DFT results

We ran optB86b-vdW on neutral In on the Sb site (site 4 of 5) in In7P2Sb5 [Cm] (42-atom supercell, elemental reference states) (remark: doubtful: it includes the strain energy of another functional's geometry) and found that its E_form is 1.26 eV.
When neutral Sb on the Al site in ordered Ga0.5Al0.5P0.75Sb0.25 [C2] (32-atom supercell, elemental reference states) is calculated with WC (remark: doubtful: it includes the strain energy of another functional's geometry), the E_form is 2.46 eV.
We ran HSE06 on neutral H at an interstitial site in ZnGaBi [F-43m] (24-atom supercell, elemental reference states) (remark: doubtful: it includes the strain energy of another functional's geometry) and found that its E_form is 0.98 eV.
When a neutral Te vacancy defect (site 7 of 7) in MgCd5ZnTe7 [R3m] (42-atom supercell, elemental reference states) is calculated with PBEsol, the E_form is 2.50 eV.
When a neutral Ag interstitial in Cr2AgS4 [I41/amd] (28-atom cell, from the pure elements) is calculated with PBEsol, the E_form is 1.28 eV.
When a neutral Os vacancy in NbOsSb [F-43m] (24-atom cell, from the pure elements) is calculated with PBEsol, the E_form is 3.03 eV.
We ran PBEsol on a neutral vanadium vacancy defect in vanadium monoboride [Pnma] (vanadium-rich, 32 atoms/cell) and found that its E_form is 5.14 eV.
We ran PBEsol on a neutral Sb vacancy defect (site 4 of 7) in InGa5AlSb7 [Cm] (28-atom supercell, elemental reference states) and found that its E_form is 2.20 eV.